MnBi2Te4 [R-3m, rhombohedral], neutral missing tellurium atom (v_{Te}) (3-fold site), (0001) biaxial strain ε = +3%, 28-atom cell, relative to the pure elements / rev-vdW-DF2 / E_f: 1.58 eV
thorium monosilicide [P6_3/mmc, hexagonal], neutral missing silicon atom (v_{Si}), supercell size: 32 atoms, chemical potential limit: Si-rich / DFT (PBEsol) / E_f: 1.74 eV
ferroelectric lithium tantalate, neutral lithium-on-tantalum antisite defect (Li_{Ta}), 40-atom supercell, referenced to the pure elements / PET-OMat-S+D3(BJ) (machine-learned potential) / E_f: 12.47 eV
In4Se3S [P3m1, trigonal], neutral missing selenium atom (v_{Se}) (site 2 of 3), 32-atom supercell, referenced to the pure elements / PBE+D3(BJ) / E_f: 2.21 eV
4H-germanium [P6_3/mmc, hexagonal], neutral vacancy (v_{Ge}) (site 1 of 2), 32-atom supercell, referenced to the pure elements / DFT (PBE) (remark: doubtful) / E_f: 2.12 eV
Nb4AsP3 [C2, monoclinic], neutral arsenic-on-niobium antisite defect (As_{Nb}) (site 2 of 3), 32-atom supercell, referenced to the pure elements / r2SCAN+D3(BJ) (remark: doubtful: it includes the strain energy of another functional's geometry) / E_f: 4.46 eV
Cd2SnO4 [Pbam], neutral Cd vacancy, 28-atom cell, from the pure elements / DFT (PBE) (remark: doubtful: it includes the strain energy of another functional's geometry) / E_f: 4.72 eV
WSiC2 [P3m1], neutral W vacancy, 36-atom cell, from the pure elements / DFT (PBEsol) / E_f: 3.17 eV
ZrS2 [P-3m1], neutral Cu interstitial, under -4.5% of biaxial strain in the (0001) plane, 27-atom cell, S-rich / PBE+D3(BJ) / E_f: -0.32 eV
aluminum, neutral aluminum interstitial (Al_{i}), 36-atom supercell, referenced to the pure elements / MEAM (force field) / E_f: 2.97 eV
In4Al2As5Sb [Cm], neutral As vacancy (site 4 of 5), 36-atom cell, from the pure elements / PET-OMat-S+D3(BJ) (machine-learned potential) / E_f: 2.39 eV
Sc2YInAl2N6 [P1, triclinic], neutral yttrium-on-scandium antisite defect (Y_{Sc}) (site 2 of 2), 36-atom supercell, referenced to the pure elements / DFT (PBEsol) (remark: doubtful: it includes the strain energy of another functional's geometry) / E_f: 0.28 eV
SnSi7 [P-43m, cubic], neutral missing tin atom (v_{Sn}), supercell size: 64 atoms, chemical potential limit: Sn-rich / DFT (PBEsol) / E_f: 2.93 eV
chalcopyrite magnesium silicon arsenide, neutral interstitial lithium (Li_{i}), 32-atom supercell, referenced to the pure elements / SevenNet-l3i5 (machine-learned potential) / E_f: -0.38 eV
L21 NbRu2Al, neutral missing ruthenium atom (v_{Ru}), 32-atom supercell, referenced to the pure elements / PET-OMAD-S (machine-learned potential) / E_f: 2.52 eV
HfW2Ti5C8 [C2/m], neutral Ti vacancy (site 1 of 3), 32-atom cell, from the pure elements / r2SCAN meta-GGA / E_f: 7.11 eV
Ga6PAs5 [P3m1, trigonal], neutral missing arsenic atom (v_{As}) (site 2 of 5), 36-atom supercell, referenced to the pure elements / r2SCAN meta-GGA (remark: doubtful: it includes the strain energy of another functional's geometry) / E_f: 3.61 eV
Sn2Si4C5Ge [Pm, monoclinic], neutral carbon-on-tin antisite defect (C_{Sn}) (4-fold site), 24-atom supercell, referenced to the pure elements / r2SCAN meta-GGA / E_f: 1.76 eV
niccolite (nickel arsenide), neutral missing nickel atom (v_{Ni}), supercell size: 32 atoms, chemical potential limit: Ni-rich / DFT (PBEsol) / E_f: 0.82 eV
LiRuIn2 [Fm-3m, cubic], neutral missing lithium atom (v_{Li}), 32-atom supercell, referenced to the pure elements / r2SCAN+D3(BJ) / E_f: 0.78 eV
Al2NP [R3m, rhombohedral], neutral nitrogen interstitial (N_{i}), (0001) biaxial strain ε = -1.5% (indexed on the ordered crystal's axes), 28 atoms per cell, elemental reference states / SevenNet-0 (machine-learned potential) / E_f: 0.17 eV
sudburyite (palladium antimonide) [P6_3/mmc, hexagonal], neutral antimony-on-palladium antisite defect (Sb_{Pd}), supercell size: 32 atoms, chemical potential limit: Sb-rich / PET-OMat-S (machine-learned potential) / E_f: 1.01 eV
Si9Ge3N16 [P1], neutral Si vacancy (site 7 of 9), 28-atom cell, from the pure elements / DFT (PBEsol) / E_f: 12.03 eV
PbSnSSe [R3m, rhombohedral], neutral sulfur-on-tin antisite defect (S_{Sn}), 28-atom supercell, referenced to the pure elements / PET-OMAD-S (machine-learned potential) / E_f: 1.71 eV
In2Ga6Se5S3 [P3m1, trigonal], neutral missing selenium atom (v_{Se}) (site 5 of 5), 48-atom supercell, referenced to the pure elements / PET-OMat-S+D3(BJ) (machine-learned potential) / E_f: 2.82 eV
Ti3O [P-31c], neutral O vacancy (site 2 of 2), 48-atom cell, Ti-rich / r2SCAN+rVV10 / E_f: -0.10 eV
delta-hafnium nitride, neutral nitrogen interstitial (N_{i}), supercell size: 32 atoms, chemical potential limit: Hf-rich / DFT (PBE) / E_f: 6.39 eV
Si3C [P3m1, trigonal], neutral missing silicon atom (v_{Si}) (site 1 of 9), supercell size: 36 atoms, chemical potential limit: C-rich / r2SCAN+rVV10 (remark: doubtful: it includes the strain energy of another functional's geometry) / E_f: 0.21 eV
Ga2Al3P3As2 [Cm, monoclinic], neutral arsenic-on-gallium antisite defect (As_{Ga}) (next to 2 As and 2 P), 30-atom supercell, referenced to the pure elements / PBE+D3 (remark: doubtful: it includes the strain energy of another functional's geometry) / E_f: 2.13 eV
Ga3AsBi2 [Cm, monoclinic], neutral bismuth-on-gallium antisite defect (Bi_{Ga}) (next to 2 As and 2 Bi), 30-atom supercell, referenced to the pure elements / PET-OMAD-S (machine-learned potential) / E_f: 0.88 eV
TaWSi2C4 [P3m1], neutral Cu interstitial, 32-atom cell, from the pure elements / PET-OMat-S (machine-learned potential) / E_f: 1.75 eV
NbWS4 [P-6m2], neutral S vacancy (next to 3 Nb), 24-atom cell, from the pure elements / vdW-DF-cx (remark: doubtful: it includes the strain energy of another functional's geometry) / E_f: 2.85 eV